TaMoTe2 in P-6 by r²SCAN+rVV10 -> current spin polarization P (majority minus minority) 0.0 %, Fermi velocity (RMS average) 2.76 10⁵ m/s, lowest Drude plasma frequency in any crystal direction 0.83 eV, resistivity × mean free path (ρλ) 34.6 10⁻¹⁶ Ω m², (ρλ)_min (best transport axis) 13.7 10⁻¹⁶ Ω m², ρλ along the worst axis 144.9 10⁻¹⁶ Ω m²
YNiSi3 in #65 by r2SCAN meta-GGA -> current spin polarization P (majority minus minority) 0.0 %, lowest Drude plasma frequency in any crystal direction 2.61 eV, largest principal plasma frequency 4.88 eV, resistivity × mean free path (ρλ) 20.4 10⁻¹⁶ Ω m², (ρλ)_min (best transport axis) 15.4 10⁻¹⁶ Ω m², ρλ along the worst axis 49.0 10⁻¹⁶ Ω m²
Zr3Mo3GeP2 in #189 by r2SCAN meta-GGA -> current spin polarization P (majority minus minority) 0.0 %, lowest Drude plasma frequency in any crystal direction 1.88 eV, largest principal plasma frequency 3.12 eV, resistivity × mean free path (ρλ) 22.4 10⁻¹⁶ Ω m², (ρλ)_min (best transport axis) 12.9 10⁻¹⁶ Ω m², ρλ along the worst axis 35.6 10⁻¹⁶ Ω m²
CsPt6P2 in #139 by r2SCAN meta-GGA -> current spin polarization P (majority minus minority) 0.0 %, lowest Drude plasma frequency in any crystal direction 0.58 eV, largest principal plasma frequency 4.01 eV, resistivity × mean free path (ρλ) 27.0 10⁻¹⁶ Ω m², (ρλ)_min (best transport axis) 18.3 10⁻¹⁶ Ω m², ρλ along the worst axis 604.0 10⁻¹⁶ Ω m²
LuNi2B in #180 by r2SCAN meta-GGA -> current spin polarization P (majority minus minority) 0.0 %, lowest Drude plasma frequency in any crystal direction 1.58 eV, largest principal plasma frequency 2.25 eV, resistivity × mean free path (ρλ) 41.2 10⁻¹⁶ Ω m², (ρλ)_min (best transport axis) 29.7 10⁻¹⁶ Ω m², ρλ along the worst axis 51.1 10⁻¹⁶ Ω m²
Y3Ni2 in #148 by r2SCAN meta-GGA -> current spin polarization P (majority minus minority) 0.0 %, lowest Drude plasma frequency in any crystal direction 1.61 eV, largest principal plasma frequency 1.83 eV, resistivity × mean free path (ρλ) 28.5 10⁻¹⁶ Ω m², (ρλ)_min (best transport axis) 25.1 10⁻¹⁶ Ω m², ρλ along the worst axis 30.6 10⁻¹⁶ Ω m²
LuB2C in Pbam by r²SCAN+rVV10 -> current spin polarization P (majority minus minority) 0.0 %, Fermi velocity (RMS average) 6.00 10⁵ m/s, lowest Drude plasma frequency in any crystal direction 3.51 eV, resistivity × mean free path (ρλ) 18.3 10⁻¹⁶ Ω m², (ρλ)_min (best transport axis) 13.0 10⁻¹⁶ Ω m², ρλ along the worst axis 27.6 10⁻¹⁶ Ω m²
NbRe2 in #164 by r2SCAN meta-GGA -> current spin polarization P (majority minus minority) 0.0 %, lowest Drude plasma frequency in any crystal direction 8.12 eV, largest principal plasma frequency 8.17 eV, average product of resistivity and electron mean free path (ρ × λ) 5.9 10⁻¹⁶ Ω m², (ρλ)_min (best transport axis) 5.8 10⁻¹⁶ Ω m², ρλ along the worst axis 6.0 10⁻¹⁶ Ω m²
YRhGa2 in Cmcm by r²SCAN+rVV10 -> current spin polarization P (majority minus minority) 0.0 %, Fermi velocity (RMS average) 4.91 10⁵ m/s, lowest Drude plasma frequency in any crystal direction 4.40 eV, resistivity × mean free path (ρλ) 11.9 10⁻¹⁶ Ω m², (ρλ)_min (best transport axis) 10.4 10⁻¹⁶ Ω m², ρλ along the worst axis 13.2 10⁻¹⁶ Ω m²
Y3Ge3Br2 in #12 by r²SCAN+rVV10 -> current spin polarization P (majority minus minority) 0.0 %, Fermi velocity (RMS average) 3.66 10⁵ m/s, lowest Drude plasma frequency in any crystal direction 1.09 eV, resistivity × mean free path (ρλ) 46.9 10⁻¹⁶ Ω m², (ρλ)_min (best transport axis) 26.1 10⁻¹⁶ Ω m², ρλ along the worst axis 144.0 10⁻¹⁶ Ω m²
Fe2NiIr in I4/mmm by r2SCAN meta-GGA -> current spin polarization P (majority minus minority) 0.0 %, lowest Drude plasma frequency in any crystal direction 3.42 eV, largest principal plasma frequency 5.58 eV, resistivity × mean free path (ρλ) 10.7 10⁻¹⁶ Ω m², (ρλ)_min (best transport axis) 6.3 10⁻¹⁶ Ω m², ρλ along the worst axis 16.4 10⁻¹⁶ Ω m²
YRuSi in #62 by DFT (PBEsol) -> current spin polarization P (majority minus minority) 0.0 %
YNbCo2Ge4 in Immm by r2SCAN meta-GGA -> current spin polarization P (majority minus minority) 0.0 %, lowest Drude plasma frequency in any crystal direction 2.09 eV, largest principal plasma frequency 2.86 eV, resistivity × mean free path (ρλ) 24.5 10⁻¹⁶ Ω m², (ρλ)_min (best transport axis) 20.9 10⁻¹⁶ Ω m², ρλ along the worst axis 36.1 10⁻¹⁶ Ω m²
Y2Ni2I in #194 by r²SCAN+rVV10 -> current spin polarization P (majority minus minority) 15 %, Fermi velocity (RMS average) 2.21 10⁵ m/s, lowest Drude plasma frequency in any crystal direction 1.01 eV, resistivity × mean free path (ρλ) 27.4 10⁻¹⁶ Ω m², (ρλ)_min (best transport axis) 20.0 10⁻¹⁶ Ω m², ρλ along the worst axis 105.0 10⁻¹⁶ Ω m²
CsCl-type ScZn by r2SCAN meta-GGA -> current spin polarization P (majority minus minority) 0.0 %, lowest Drude plasma frequency in any crystal direction 4.78 eV, largest principal plasma frequency 4.78 eV, resistivity × mean free path (ρλ) 10.7 10⁻¹⁶ Ω m², (ρλ)_min (best transport axis) 10.7 10⁻¹⁶ Ω m², ρλ along the worst axis 10.7 10⁻¹⁶ Ω m²
Nd3HfSb5 in #193 by r²SCAN+rVV10 -> current spin polarization P (majority minus minority) 0.0 %, Fermi velocity (RMS average) 5.02 10⁵ m/s, lowest Drude plasma frequency in any crystal direction 1.88 eV, resistivity × mean free path (ρλ) 30.4 10⁻¹⁶ Ω m², (ρλ)_min (best transport axis) 16.0 10⁻¹⁶ Ω m², ρλ along the worst axis 55.2 10⁻¹⁶ Ω m²